| Compound | System | Theory | Remark | Result |
|---|---|---|---|---|
| hydrogenated amorphous silicon carbide (SiC:H) with 42% H (modelled as Si40C44H60) | reaction Si-CH3 + CH3OH → Si-OCH3 + CH4 of one molecule with one Si-CH3 bond, at one 1.85 Å bond picked for a low transition state, with the attacked Si bonded to 4 C, and the leaving C to 3 H and 1 Si at angles of 105°, 111° and 116° to the bond, with the molecule beside it, before it reacts | r²SCAN+rVV10 | the glass is a bond-switching model | internuclear distance r between the attacked silicon and the leaving carbon 1.85 angstrom; d(Si–O) between the attacked atom and the O from the molecule 3.60 angstrom; separation of the migrating hydrogen from the molecule-derived oxygen 0.97 angstrom; r(leaving C···transferred H) 3.88 angstrom |
| Si₃₂C₁₆O₄₈H₃₂ supercell representing OSG (SiCOH) with one CH₂ bridge per three oxygen bridges | reaction Si-C + HBr → Si-Br + H-C of one molecule with one Si-C bond, reactant complex at a single typical site: bond length 1.85 Å, Si under attack with 2 O and 2 C neighbors, departing C with 2 H and 2 Si neighbors at 110°, 110° and 111° to the bond | r²SCAN+rVV10 | the glass is a bond-switching model | internuclear distance r between the attacked silicon and the leaving carbon 1.85 angstrom; d(Si–Br) between the attacked atom and the Br from the molecule 4.52 angstrom; separation of the migrating hydrogen from the molecule-derived bromine 1.44 angstrom; r(leaving C···transferred H) 3.70 angstrom |